DFT results

Q: What does r2SCAN with spin–orbit coupling give for electrons in strontium selenite (SrSeO$_{3}$) (P2$_{1}$/m)?
A: The absolute Seebeck coefficient S(T = 300 K) at doping level N = 1e+18 cm⁻³ is -624 uV/K, the absolute Seebeck coefficient S(T = 300 K) at doping level N = 1e+19 cm⁻³ is -427 uV/K, the absolute Seebeck coefficient S(T = 300 K) at doping level N = 1e+20 cm⁻³ is -239 uV/K and the absolute Seebeck coefficient S(T = 300 K) at doping level N = 1e+21 cm⁻³ is -93 uV/K.

Task: estimate the r2SCAN with spin–orbit coupling result for holes in 3R-molybdenum diselenide (remark: The undoped crystal's own electrons and holes change the coefficient by 10 μV/K or more up to 10¹⁸ per cm³ at 900 K, and the second set's often at heavier doping and lower temperature too. Those values hang on the gap, and on giving electrons and holes the same relaxation time. r2SCAN usually makes a gap too narrow. HSE06 gives these bands a gap of 1.37 eV).
Answer: absolute Seebeck coefficient S(T = 300 K) at doping level N = 1e+18 cm⁻³ 484 uV/K, absolute Seebeck coefficient S(T = 300 K) at doping level N = 1e+19 cm⁻³ 288 uV/K, absolute Seebeck coefficient S(T = 300 K) at doping level N = 1e+20 cm⁻³ 116 uV/K and absolute Seebeck coefficient S(T = 300 K) at doping level N = 1e+21 cm⁻³ 44 uV/K

Task: estimate the r2SCAN with spin–orbit coupling result for holes in MoO$_{2}$Cl$_{2}$·H$_{2}$O (Pmn2$_{1}$).
Answer: absolute Seebeck coefficient S(T = 300 K) at doping level N = 1e+18 cm⁻³ 765 uV/K, absolute Seebeck coefficient S(T = 300 K) at doping level N = 1e+19 cm⁻³ 567 uV/K, absolute Seebeck coefficient S(T = 300 K) at doping level N = 1e+20 cm⁻³ 371 uV/K and absolute Seebeck coefficient S(T = 300 K) at doping level N = 1e+21 cm⁻³ 187 uV/K

Task: estimate the r2SCAN with spin–orbit coupling result for holes in Li4Sr3Ge2N6 (C2/m).
Answer: absolute Seebeck coefficient S(T = 300 K) at doping level N = 1e+18 cm⁻³ 607 uV/K, absolute Seebeck coefficient S(T = 300 K) at doping level N = 1e+19 cm⁻³ 409 uV/K, absolute Seebeck coefficient S(T = 300 K) at doping level N = 1e+20 cm⁻³ 214 uV/K and absolute Seebeck coefficient S(T = 300 K) at doping level N = 1e+21 cm⁻³ 61 uV/K

Q: What does HSE06 with spin–orbit coupling give for holes in SrAl2O4 (Ama2)?
A: The absolute Seebeck coefficient S(T = 300 K) at doping level N = 1e+18 cm⁻³ is 692 uV/K, the absolute Seebeck coefficient S(T = 300 K) at doping level N = 1e+19 cm⁻³ is 494 uV/K, the absolute Seebeck coefficient S(T = 300 K) at doping level N = 1e+20 cm⁻³ is 302 uV/K and the absolute Seebeck coefficient S(T = 300 K) at doping level N = 1e+21 cm⁻³ is 136 uV/K.

Task: estimate the r2SCAN with spin–orbit coupling result for electrons in 51R-silicon carbide.
Answer: absolute Seebeck coefficient S(T = 300 K) at doping level N = 1e+18 cm⁻³ -460 uV/K, absolute Seebeck coefficient S(T = 300 K) at doping level N = 1e+19 cm⁻³ -262 uV/K, absolute Seebeck coefficient S(T = 300 K) at doping level N = 1e+20 cm⁻³ -76 uV/K and absolute Seebeck coefficient S(T = 300 K) at doping level N = 1e+21 cm⁻³ -40 uV/K

Task: estimate the HSE06 with spin–orbit coupling result for holes in MgHf$_{2}$O$_{5}$ (Cmcm).
Answer: absolute Seebeck coefficient S(T = 300 K) at doping level N = 1e+18 cm⁻³ 620 uV/K, absolute Seebeck coefficient S(T = 300 K) at doping level N = 1e+19 cm⁻³ 422 uV/K, absolute Seebeck coefficient S(T = 300 K) at doping level N = 1e+20 cm⁻³ 231 uV/K and absolute Seebeck coefficient S(T = 300 K) at doping level N = 1e+21 cm⁻³ 77 uV/K

Task: estimate the HSE06 with spin–orbit coupling result for electrons in Mg(H$_{2}$PO$_{4}$)$_{2}$·2H$_{2}$O (P2$_{1}$/c).
Answer: absolute Seebeck coefficient S(T = 300 K) at doping level N = 1e+18 cm⁻³ -404 uV/K, absolute Seebeck coefficient S(T = 300 K) at doping level N = 1e+19 cm⁻³ -213 uV/K and absolute Seebeck coefficient S(T = 300 K) at doping level N = 1e+20 cm⁻³ -67 uV/K

Task: estimate the HSE06 with spin–orbit coupling result for holes in InRhO$_{3}$ (Pnma).
Answer: absolute Seebeck coefficient S(T = 300 K) at doping level N = 1e+18 cm⁻³ 740 uV/K, absolute Seebeck coefficient S(T = 300 K) at doping level N = 1e+19 cm⁻³ 542 uV/K, absolute Seebeck coefficient S(T = 300 K) at doping level N = 1e+20 cm⁻³ 344 uV/K and absolute Seebeck coefficient S(T = 300 K) at doping level N = 1e+21 cm⁻³ 149 uV/K

Task: estimate the HSE06 with spin–orbit coupling result for holes in bismuth zinc titanate (Bi$_{2}$ZnTiO$_{6}$) (Cm).
Answer: absolute Seebeck coefficient S(T = 300 K) at doping level N = 1e+18 cm⁻³ 553 uV/K, absolute Seebeck coefficient S(T = 300 K) at doping level N = 1e+19 cm⁻³ 355 uV/K, absolute Seebeck coefficient S(T = 300 K) at doping level N = 1e+20 cm⁻³ 158 uV/K and absolute Seebeck coefficient S(T = 300 K) at doping level N = 1e+21 cm⁻³ 25 uV/K

Task: estimate the HSE06 with spin–orbit coupling result for holes in C6H8AgN3O2 (P21) (remark: The holes are so heavy that they may hop rather than move in bands, which the calculation assumes).
Answer: absolute Seebeck coefficient S(T = 300 K) at doping level N = 1e+18 cm⁻³ 707 uV/K, absolute Seebeck coefficient S(T = 300 K) at doping level N = 1e+19 cm⁻³ 509 uV/K, absolute Seebeck coefficient S(T = 300 K) at doping level N = 1e+20 cm⁻³ 311 uV/K and absolute Seebeck coefficient S(T = 300 K) at doping level N = 1e+21 cm⁻³ 120 uV/K

Q: What does r2SCAN with spin–orbit coupling give for electrons in Cs2HgPdCl6 (I4/mmm) (remark: The undoped crystal's own electrons and holes change the coefficient by 10 μV/K or more up to 10¹⁸ per cm³ at 900 K, and the second set's often at heavier doping and lower temperature too. Those values hang on the gap, and on giving electrons and holes the same relaxation time. r2SCAN usually makes a gap too narrow. HSE06 gives these bands a gap of 2.15 eV)?
A: The absolute Seebeck coefficient S(T = 300 K) at doping level N = 1e+18 cm⁻³ is -581 uV/K, the absolute Seebeck coefficient S(T = 300 K) at doping level N = 1e+19 cm⁻³ is -384 uV/K, the absolute Seebeck coefficient S(T = 300 K) at doping level N = 1e+20 cm⁻³ is -195 uV/K and the absolute Seebeck coefficient S(T = 300 K) at doping level N = 1e+21 cm⁻³ is -71 uV/K.

Task: estimate the HSE06 with spin–orbit coupling result for holes in Al$_{4}$SbAs$_{3}$ (P$\bar{4}$3m).
Answer: absolute Seebeck coefficient S(T = 300 K) at doping level N = 1e+18 cm⁻³ 465 uV/K, absolute Seebeck coefficient S(T = 300 K) at doping level N = 1e+19 cm⁻³ 272 uV/K, absolute Seebeck coefficient S(T = 300 K) at doping level N = 1e+20 cm⁻³ 112 uV/K and absolute Seebeck coefficient S(T = 300 K) at doping level N = 1e+21 cm⁻³ 41 uV/K

Task: estimate the HSE06 with spin–orbit coupling result for electrons in corundum-type indium(III) oxide.
Answer: absolute Seebeck coefficient S(T = 300 K) at doping level N = 1e+18 cm⁻³ -293 uV/K, absolute Seebeck coefficient S(T = 300 K) at doping level N = 1e+19 cm⁻³ -120 uV/K and absolute Seebeck coefficient S(T = 300 K) at doping level N = 1e+20 cm⁻³ -31 uV/K

Task: estimate the HSE06 with spin–orbit coupling result for holes in BaGaSbO$_{5}$ (C2/c).
Answer: absolute Seebeck coefficient S(T = 300 K) at doping level N = 1e+18 cm⁻³ 710 uV/K, absolute Seebeck coefficient S(T = 300 K) at doping level N = 1e+19 cm⁻³ 512 uV/K, absolute Seebeck coefficient S(T = 300 K) at doping level N = 1e+20 cm⁻³ 315 uV/K and absolute Seebeck coefficient S(T = 300 K) at doping level N = 1e+21 cm⁻³ 126 uV/K

Task: estimate the r2SCAN with spin–orbit coupling result for electrons in Zr(AsO$_{4}$)F (C2/m).
Answer: absolute Seebeck coefficient S(T = 300 K) at doping level N = 1e+18 cm⁻³ -651 uV/K, absolute Seebeck coefficient S(T = 300 K) at doping level N = 1e+19 cm⁻³ -456 uV/K, absolute Seebeck coefficient S(T = 300 K) at doping level N = 1e+20 cm⁻³ -278 uV/K and absolute Seebeck coefficient S(T = 300 K) at doping level N = 1e+21 cm⁻³ -128 uV/K

Q: What does HSE06 with spin–orbit coupling give for electrons in AgAuF$_{6}$ (R$\bar{3}$)?
A: The absolute Seebeck coefficient S(T = 300 K) at doping level N = 1e+18 cm⁻³ is -672 uV/K, the absolute Seebeck coefficient S(T = 300 K) at doping level N = 1e+19 cm⁻³ is -473 uV/K, the absolute Seebeck coefficient S(T = 300 K) at doping level N = 1e+20 cm⁻³ is -277 uV/K and the absolute Seebeck coefficient S(T = 300 K) at doping level N = 1e+21 cm⁻³ is -101 uV/K.

Q: What does r2SCAN with spin–orbit coupling give for holes in terlinguaite (Hg$_{2}$OCl)?
A: The absolute Seebeck coefficient S(T = 300 K) at doping level N = 1e+18 cm⁻³ is 615 uV/K, the absolute Seebeck coefficient S(T = 300 K) at doping level N = 1e+19 cm⁻³ is 418 uV/K, the absolute Seebeck coefficient S(T = 300 K) at doping level N = 1e+20 cm⁻³ is 233 uV/K and the absolute Seebeck coefficient S(T = 300 K) at doping level N = 1e+21 cm⁻³ is 90 uV/K.

Task: estimate the HSE06 with spin–orbit coupling result for holes in strontium hydroxychloride (Sr(OH)Cl) (P6$_{3}$mc) (remark: The holes are so heavy that they may hop rather than move in bands, which the calculation assumes).
Answer: absolute Seebeck coefficient S(T = 300 K) at doping level N = 1e+18 cm⁻³ 749 uV/K, absolute Seebeck coefficient S(T = 300 K) at doping level N = 1e+19 cm⁻³ 551 uV/K, absolute Seebeck coefficient S(T = 300 K) at doping level N = 1e+20 cm⁻³ 358 uV/K and absolute Seebeck coefficient S(T = 300 K) at doping level N = 1e+21 cm⁻³ 185 uV/K

Task: estimate the HSE06 with spin–orbit coupling result for electrons in sillenite-type bismuth silicon oxide.
Answer: absolute Seebeck coefficient S(T = 300 K) at doping level N = 1e+18 cm⁻³ -538 uV/K, absolute Seebeck coefficient S(T = 300 K) at doping level N = 1e+19 cm⁻³ -341 uV/K, absolute Seebeck coefficient S(T = 300 K) at doping level N = 1e+20 cm⁻³ -156 uV/K and absolute Seebeck coefficient S(T = 300 K) at doping level N = 1e+21 cm⁻³ -42 uV/K

Task: estimate the HSE06 with spin–orbit coupling result for electrons in BaCaMgP$_{2}$ (Cmc2$_{1}$).
Answer: absolute Seebeck coefficient S(T = 300 K) at doping level N = 1e+18 cm⁻³ -396 uV/K, absolute Seebeck coefficient S(T = 300 K) at doping level N = 1e+19 cm⁻³ -206 uV/K, absolute Seebeck coefficient S(T = 300 K) at doping level N = 1e+20 cm⁻³ -66 uV/K and absolute Seebeck coefficient S(T = 300 K) at doping level N = 1e+21 cm⁻³ -30 uV/K

Q: What does HSE06 with spin–orbit coupling give for holes in LiBiPd$_{2}$O$_{4}$ (P4/nmm)?
A: The absolute Seebeck coefficient S(T = 300 K) at doping level N = 1e+18 cm⁻³ is 482 uV/K, the absolute Seebeck coefficient S(T = 300 K) at doping level N = 1e+19 cm⁻³ is 288 uV/K, the absolute Seebeck coefficient S(T = 300 K) at doping level N = 1e+20 cm⁻³ is 121 uV/K and the absolute Seebeck coefficient S(T = 300 K) at doping level N = 1e+21 cm⁻³ is 33 uV/K.

Task: estimate the HSE06 with spin–orbit coupling result for holes in zinc tetraphosphide (ZnP$_{4}$) (P4$_{1}$2$_{1}$2).
Answer: absolute Seebeck coefficient S(T = 300 K) at doping level N = 1e+18 cm⁻³ 710 uV/K, absolute Seebeck coefficient S(T = 300 K) at doping level N = 1e+19 cm⁻³ 512 uV/K, absolute Seebeck coefficient S(T = 300 K) at doping level N = 1e+20 cm⁻³ 314 uV/K and absolute Seebeck coefficient S(T = 300 K) at doping level N = 1e+21 cm⁻³ 120 uV/K

Q: What does HSE06 with spin–orbit coupling give for electrons in Zn$_{2}$SiS$_{4}$ (I$\bar{4}$2m)?
A: The absolute Seebeck coefficient S(T = 300 K) at doping level N = 1e+18 cm⁻³ is -367 uV/K, the absolute Seebeck coefficient S(T = 300 K) at doping level N = 1e+19 cm⁻³ is -179 uV/K, the absolute Seebeck coefficient S(T = 300 K) at doping level N = 1e+20 cm⁻³ is -52 uV/K and the absolute Seebeck coefficient S(T = 300 K) at doping level N = 1e+21 cm⁻³ is -46 uV/K.